crystal  space group  case  theory  remark  result
water-induced splitting of the Si–N linkage of Si(NH2)3-NH2 (a molecular model of silicon nitride) in aqueous media  -  associative mechanism in pure water, 6 extra explicit H2O, alternative to the lowest-energy path found  ωB97M-V/SMD//B3LYP-D4  this method missed its lab check; ωB97M-V's Si-N barriers are far below those from measured etch rates  free energy of activation ΔG_act (25 °C, max. rise from reactants or any prior minimum) 75.3 kJ/mol
O2 on ethylbenzene-modified Ru(10-15) (1.8 ethylbenzene molecules nm⁻²)  -  1.69 nm² cell, PhEt: ethylbenzene  rev-vdW-DF2  an adsorbed state may be short-lived; only a state on top of the layer, and a chemisorbed one may have been missed; it may split as it lands  d(O–O) in the adsorbate 1.25 Å
polar orthorhombic (Pca21) ZrO2 with Er on 6.25% of the cation sites and compensating vacancies on 1.56% of the O sites  -  clamped to the polar phase's (001) plane at -2% biaxial strain, in its own lowest orientation, one quasi-random Zr30Er2O63 cell  DFT-LDA  not checked against measurements  pseudocubic lattice parameter, shortest axis 4.930 Å; intermediate axis length of the pseudocubic unit cell 5.115 Å; maximum pseudocubic lattice parameter 5.246 Å
H2O2 adsorbed on fluorinated bixbyite Y2O3(111) with 3.1 bridging F per nm²  -  non-dissociative adsorption, θ = 0.52 nm⁻²  r2SCAN+rVV10  not checked against measurements; at best metastable, as a reacted form is lower in r2SCAN+rVV10  adsorption energy E_ads (negative = exothermic) -1.36 eV
a-Si3N4 terminated by F (4.3 nm⁻²) and NH (4.3 nm⁻²)  -  Hf atom (bonded to 4 Cl, and to N of the surface) of intact adsorbed HfCl4, surface coverage 0.86 nm⁻²  HSE06 ΔSCF on r2SCAN+rVV10 geometries  not checked against measurements; one small patch, and a learned potential made the glass; the surface is metastable, as it has a lower form; less sure for a transition metal in a compound  Hf 4f7/2 BE shift from Hf with 4 bonded Cl neighbors in HfCl4 vapor -1.96 eV
the reaction AlCl3* → AlCl2* + Cl* on Al/Ni-terminated NiAl(110) precovered with 3.0 (EtCp) per nm²  -  1.64 nm² cell  harmonic transition-state theory on RPBE//rev-vdW-DF2  any barrier to entering the layer is left out; may be too fast, as any rise to the separated fragments isn't counted  decadic logarithm of the reactive sticking coefficient at 300 °C in the absence of blocking by the layer -6.4
α-cristobalite SiO2(101) with a single-silanol density of 4.9 nm⁻²  -  band of the O-H stretch of OH bonded to Hf and Si (one mode per cell) at the reacting site after the step O-H* + Hf(OEt)4 → O-Hf(OEt)3* + EtOH, 1.6 nm² surface cell  DFT (PBEsol)  not checked against measurements; the product may have lower forms; rough, from few k-points  per-cell infrared absorption intensity summed over x and y in the surface plane 180 km/mol
RhAl  Pm-3m  I at an interstitial site, HI/H2 atmosphere at 1 bar per gas, in the absence of compound formation  PBEsol on rescaled r2SCAN geometries  not checked against measurements; the small cell strains the interstitial, raising its energy  base-10 logarithm of the solid solubility of iodine at 100 °C in atoms per matrix atom -162.3; base-10 logarithm of the solid solubility of iodine at 400 °C in atoms per matrix atom -92.2; base-10 logarithm of the solid solubility of iodine at 800 °C in atoms per matrix atom -59.6